Computed values

monoclinic InSbS3 (space group C2/m, No. 12) (+0.5% biaxial strain in the (100) plane) was studied in r2SCAN+D3(BJ), where its longest distance from In to its first shell of neighbours equals 2.627 Å and its strain normal to the (100) plane equals -0.400 %. orthorhombic InAlPAs (space group Pmm2, No. 25) (-1.2% biaxial strain in the (010) plane) was studied in DFT (r2SCAN), where its longest distance from In to its first shell of neighbours equals 2.591 Å and its strain normal to the (010) plane equals 0.805 %. Within DFT (r2SCAN), monoclinic ScInAl2N4 (space group C2/m, No. 12) (+1.6% biaxial strain in the (100) plane) is found to have a longest distance from In to its first shell of neighbours of 2.285 Å and a strain normal to the (100) plane of -0.549 %. monoclinic In4BAs2PSb2 (space group Cm, No. 8) (-0.8% biaxial strain in the (001) plane) was studied in DFT (r2SCAN), where its longest distance from In to its first shell of neighbours equals 2.838 Å and its strain normal to the (001) plane equals 0.614 %. Within DFT (r2SCAN), InAl3P2SbAs (space group Amm2) (at 6 GPa) is found to have a longest distance from In to its first shell of neighbours of 2.646 Å and a change in volume of -7.121 %. orthorhombic In4GaAsSb4 (space group Imm2, No. 44) was studied in DFT (r2SCAN), where its longest distance from In to its first shell of neighbours equals 2.820 Å. wolframite InTaO4 (space group P2/c) (-0.5% biaxial strain in the (001) plane) was studied in hybrid DFT (HSE06), where its longest distance from In to its first shell of neighbours equals 2.220 Å and its strain normal to the (001) plane equals 0.442 %. InGa2AlAs4 (space group Pmm2) was studied in hybrid DFT (HSE06), where its longest distance from In to its first shell of neighbours equals 2.610 Å. orthorhombic Ti2In (space group Cmcm, No. 63) (-0.75% biaxial strain in the (001) plane) was studied in DFT (r2SCAN), where its longest distance from In to its first shell of neighbours equals 3.110 Å and its strain normal to the (001) plane equals 0.399 %. Within DFT (r2SCAN), CaFe2O4-type strontium indate (-1.2% uniaxial strain along [001]) is found to have a longest distance from In to its first shell of neighbours of 2.254 Å.